Simulation summary

We ran r2SCAN+rVV10 on monoclinic Ba₂LaS₆U (P2₁/c, no. 14) and found that its sizes of spin moments (with spin-orbit coupling, U) is 1.07 μB.
We ran r2SCAN+rVV10 on triclinic Cl₈Cu₂SnTl (P1̄, no. 2) and found that its sizes of spin moments (with spin-orbit coupling, Cu) is 0.33 μB.